First-principles data

Formula, Symmetry, Case, Theory, Result
inverse perovskite Sc3InN, -, [110] axis strained uniaxially by -1.2%, OFR2, "density of states within about 0.2 eV of the Fermi level 0.472 states/eV per atom; energy relative to the unstrained cell 1.786 meV/atom; uniaxial stress, positive in tension -2.623 GPa"
Hf1 Pt1 S6 Zr1, "P3m1, No. 156", "(0001) in-plane biaxial strain of +2.25%, no out-of-plane cell relaxation", rVV10, "energy relative to the unstrained cell 12.00 meV/atom; mean in-plane stress, positive in tension 3.765 GPa"